Simulation summary

Ba$_2$Zn$_2$Sb$_2$O in P6$_3$/mmc / r2SCAN+rVV10 / calculated E$_{gap}$ 0.8 eV
MnGaPa2O8 in C2/m / hybrid DFT (HSE06) / calculated E$_{gap}$ 3.4 eV
AgSn2(PO4)3 in R-3c / hybrid DFT (HSE06) / calculated E$_{gap}$ 4.4 eV
LaIrSn$_2$ in Cmcm / DFT (r2SCAN) / calculated E$_{gap}$ 0.0 eV
Nb2BeB in Amm2 / DFT (r2SCAN) / calculated E$_{gap}$ 0.0 eV
La$_3$Ag$_4$Zn$_2$ in C2/m / DFT (r2SCAN) / calculated E$_{gap}$ 0.0 eV
PbZnIn$_2$O$_6$ in R3 / hybrid DFT (HSE06) / calculated E$_{gap}$ 1.9 eV
Sr4S3 in R-3m / r2SCAN+rVV10 / calculated E$_{gap}$ 0.0 eV
C$_3$H$_{12}$Ag$_2$Br$_2$N$_6$S$_3$ in P2/c / hybrid DFT (HSE06) / calculated E$_{gap}$ 4.0 eV
K$_2$BeTe$_2$ in Ibam / hybrid DFT (HSE06) / calculated E$_{gap}$ 3.3 eV
HfCoSi$_2$ in Immm / DFT (r2SCAN) / calculated E$_{gap}$ 0.0 eV
NaInF$_4$ in P3$_1$ / hybrid DFT (HSE06) / calculated E$_{gap}$ 6.6 eV